PBEsol predicts that N_i in an m-HfO₂(010) stack between TiN(001) electrodes with 7.5 O/nm² in excess (in the outermost atomic layer of the electrode at interface 1, areal density 9.4×10¹³ cm⁻²) (remark: one site in one model) has a Q_Bader(N) of -0.92 e. r2SCAN ΔSCF predicts that an O atom (of a hydroxyl; neighbours Zn at 2.08 Å (which has 4 O), Ga at 2.13 Å (5 O), In at 2.18 Å (5 O); H at 0.974 Å; 0.97 Å from the defect) at interstitial H (charge +1; as a hydroxyl; nearest metals Zn at 2.5 Å, Ga at 2.5 Å, In at 2.6 Å, In at 3.4 Å and In at 3.4 Å) in am-InGaZnO₄ (remark: a learned potential made the glass; without the cell's charged background, about 0.2 eV higher per unit of positive charge) has an O 1s chemical shift in binding energy, referenced to the average of all O sites in the defect-free film of 1.52 eV. optB88-vdW//rev-vdW-DF2 gives Mo–Br bond cleavage in adsorbed MoBr, leaving Mo* and Br*, on Mo₃Si(110) with Si termination (remark: the same calculation in rev-vdW-DF2 missed its lab check; the top lies below the separated reactants or products) a reaction barrier measured from the adsorbed reactant of 0.86 eV. ωB97M-V//ωB97X-D3(BJ) predicts that the gas-phase dissociation GeMe3(NSi2H6) → GeMe2(NSi2H6) + CH3 (remark: not checked against measurements) has a bond dissociation energy at 0 K of 3.42 eV. r2SCAN+rVV10 predicts that (benzene)(1,3-cyclohexadiene)ruthenium adsorbed on a-WO₃ with 4.1 OH/nm² (W native oxide model) (simulation cell cross-section 1.46 nm²) (remark: one patch of a glass that a learned potential made) has a closest approach of the molecule's Ru to any surface H atom of 2.49 Å, a maximum Ru-C bond strain in the molecule on adsorption of 3 % and a sum of the Bader net atomic charges over the adsorbed molecule of 0.16 e. HSE06 on r2SCAN geometries gives a Zn atom (neighbours O at 1.96, 1.97, 1.98 and 2.11 Å; H at 1.74 Å; nearest metal Zn at 2.90 Å; 1.74 Å from the defect) at interstitial H (charge 0; as H on metal; nearest metals Zn at 1.7 Å, In at 2.5 Å, Zn at 3.1 Å, In at 3.1 Å and In at 3.3 Å) in amorphous multicomponent oxide with In, Ga and Zn cations in a mole ratio of 5:1:6 (remark: a learned potential made the glass; the structure isn't a minimum in HSE06; the isotropic part lacks core polarization; this form is never the stable one in HSE06) a zinc-67 isotropic hyperfine constant of -81.0 MHz, a principal ⁶⁷Zn hyperfine coupling constant of smallest magnitude of -71.0 MHz, a ⁶⁷Zn hyperfine tensor eigenvalue of second-largest magnitude of -74.0 MHz and a principal ⁶⁷Zn HFCC (largest in magnitude) of -96.0 MHz. RPBE gives an isolated Ru adatom on Co(0001) whose top layer contains Ag at a fraction of 1/4 (remark: the added element's arrangement is assumed) a d(ad–Co), shortest, most stable site of 2.40 Å, a vertical distance above the outermost atom of the clean surface, at the minimum-energy site of 1.05 Å, a Bader charge at the lowest-energy site of -0.16 e and an absolute Hirshfeld spin moment of the adatom at its most stable site of 1.89 Bohr magnetons. r2SCAN+rVV10 predicts that initially bare Al(110), after adsorbing 2.2 N per nm² (0.90 nm² cell) (remark: a rebuilt layer, which a real surface needn't reach) has a back-bond scission count per cell of 3.